Simulation summary

AlInTe3 (space group P21/c, No. 14) by mBEEF → effective mass of electrons 0.61 m0
Ag2SrTe2 (space group I4/mmm, No. 139) by PBEsol → enthalpy of formation -0.67 eV per atom